DFT results

When a Ga atom (with a share of the trapped electrons; neighbours O at 1.84, 1.93 and 1.95 Å; nearest metal Zn at 2.40 Å; 3.74 Å from the defect) at an O vacancy holding one H (charge -1; as H on metal; the missing O was bonded to 1 Ga and 3 Zn; nearest metals Ga at 1.7 Å, Zn at 1.8 Å, Zn at 2.1 Å, Ga at 3.7 Å and In at 3.7 Å) in reduced-density amorphous InGaZnO4 (ρ = 4.75 g cm⁻³) is calculated with LAK on r2SCAN geometries (remark: such values missed their lab check; a learned potential made the glass; it may ionize in a larger cell; metals trap two of the electrons, and in HSE06 such forms are almost never as stable as charge +1), the quadrupole interaction constant C_Q of the ⁷¹Ga nucleus is 29.6 MHz and the EFG tensor asymmetry is 0.75. When a Ga atom (bonded to 4 O; to 5 O without the defect; 2.91 Å from the defect) at interstitial H (charge -1; as H on metal; nearest metals Ga at 1.5 Å, Ga at 2.9 Å, Ga at 2.9 Å, Ga at 3.0 Å and Ga at 3.0 Å) in amorphous form of Ga2O3 is calculated with r²SCAN (remark: such values missed their lab check; a learned potential made the glass; usually not the lowest form at this charge; includes a lasting rearrangement of the glass), the quadrupole interaction constant C_Q of the ⁷¹Ga nucleus is -23.5 MHz and the EFG tensor asymmetry is 0.86. When a Ga atom (bonded to 4 O; 3.80 Å from the defect) at interstitial H (charge -1; as a hydroxyl; nearest metals Zn at 2.5 Å, Zn at 2.6 Å, In at 2.7 Å, In at 2.8 Å and Zn at 2.9 Å) in a-InGaZnO (In:Ga:Zn = 1:1:4) is calculated with LAK on r2SCAN geometries (remark: such values missed their lab check; a learned potential made the glass; it may ionize in a larger cell; metals trap two of the electrons, and in HSE06 such forms are almost never as stable as charge +1), the quadrupole interaction constant C_Q of the ⁷¹Ga nucleus is 14.7 MHz. We ran LAK on r2SCAN geometries on a Ga atom (bonded to 4 O; 3.87 Å from the defect) at interstitial H (charge -1; as H on metal; nearest metals Ga at 1.6 Å, Ga at 2.4 Å, Zn at 2.5 Å, Zn at 3.0 Å and In at 3.5 Å) in a-InGaZnO (In:Ga:Zn = 2:2:1) (remark: such values missed their lab check; a learned potential made the glass; usually not the lowest form at this charge; includes a lasting rearrangement of the glass) and found that its quadrupole interaction constant C_Q of the ⁷¹Ga nucleus is -26.2 MHz. When a Ga atom (bonded to 4 O; 2.23 Å from the defect) at interstitial H (charge -1; as H on metal; nearest metals In at 1.8 Å, Ga at 2.2 Å, Ga at 2.7 Å, Zn at 3.1 Å and In at 3.1 Å) in amorphous In-Ga-Zn oxide (In:Ga:Zn = 1:2:1) is calculated with r²SCAN (remark: such values missed their lab check; a learned potential made the glass; usually not the lowest form at this charge), the quadrupole interaction constant C_Q of the ⁷¹Ga nucleus is 17.4 MHz and the EFG tensor asymmetry is 0.49. We ran LAK on r2SCAN geometries on a Ga atom (bonded to 4 O; 3.27 Å from the defect) at interstitial H (charge -1; as H on metal; nearest metals Ga at 1.5 Å, Zn at 2.6 Å, Ga at 3.0 Å, Ga at 3.0 Å and Ga at 3.1 Å) in a-InGaZnO (In:Ga:Zn = 1:3:2) (remark: such values missed their lab check; a learned potential made the glass; usually not the lowest form at this charge) and found that its quadrupole interaction constant C_Q of the ⁷¹Ga nucleus is -14.7 MHz. We ran HSE06 on r2SCAN geometries on a Ga atom (bonded to 4 O; 3.72 Å from the defect) at an O vacancy (charge +2; the missing O was bonded to 4 Ga; nearest metals Ga at 2.2 Å, Ga at 2.2 Å, Ga at 2.5 Å, Ga at 2.7 Å and Ga at 3.5 Å) in amorphous In-Ga-O with In:Ga = 1:5 (remark: such values missed their lab check; a learned potential made the glass) and found that its quadrupole interaction constant C_Q of the ⁷¹Ga nucleus is -16.4 MHz. When a Ga atom (bonded to 5 O at 1.86 to 2.08 Å) in a-InGaZnO (In:Ga:Zn = 2:1:1) (quenched sample no. 1, free of defects) is calculated with r2SCAN with semicore states (remark: such values missed their lab check; a learned potential made the glass), the quadrupole interaction constant C_Q of the ⁷¹Ga nucleus is 13.8 MHz. When a Ga atom (with a share of the trapped electrons; neighbours O at 1.87, 1.92 and 2.12 Å; nearest metal In at 2.72 Å; 1.56 Å from the defect) at an O vacancy holding one H (charge -1; as H on metal; the missing O was bonded to 3 In and 1 Ga; nearest metals Ga at 1.6 Å, In at 2.2 Å, In at 2.4 Å, In at 2.5 Å and Ga at 3.4 Å) in a-InGaZnO (In:Ga:Zn = 2:1:2) is calculated with r²SCAN (remark: such values missed their lab check; a learned potential made the glass; it may ionize in a larger cell; metals trap two of the electrons, and in HSE06 such forms are almost never as stable as charge +1; includes a lasting rearrangement of the glass), the quadrupole interaction constant C_Q of the ⁷¹Ga nucleus is 28.5 MHz and the EFG tensor asymmetry is 0.81. We ran HSE06 on r2SCAN geometries on a Ga atom (bonded to 4 O; 3.96 Å from the defect) at interstitial H (charge +1; as a hydroxyl; nearest metals Ga at 2.4 Å, Zn at 2.5 Å, Ga at 2.7 Å, Ga at 2.8 Å and Zn at 2.8 Å) in amorphous Ga-Zn-O with Ga:Zn = 2:1 (remark: such values missed their lab check; a learned potential made the glass) and found that its quadrupole interaction constant C_Q of the ⁷¹Ga nucleus is -8.7 MHz. When a Ga atom (bonded to 4 O; to 5 O without the defect; 3.37 Å from the defect) at an O vacancy (charge +2; the missing O was bonded to 3 In and 1 Ga; nearest metals Ga at 1.6 Å, In at 2.1 Å, In at 2.5 Å, In at 2.8 Å and In at 3.3 Å) in amorphous In-Ga-Zn oxide (In:Ga:Zn = 4:1:1) is calculated with r²SCAN (remark: such values missed their lab check; a learned potential made the glass), the quadrupole interaction constant C_Q of the ⁷¹Ga nucleus is 23.5 MHz and the EFG tensor asymmetry is 0.51.